RuIr2 [I4/mmm] / DFT-r2SCAN / colour CIELAB (L*) 89 / colour CIELAB (a*) 1 / colour CIELAB (b*) 0.00 / colour CIELAB (C*) 1
Pd4Ga [Fdd2] / DFT-r2SCAN / colour CIELAB (L*) 82 / colour CIELAB (a*) 0.00 / colour CIELAB (b*) 2 / colour CIELAB (C*) 2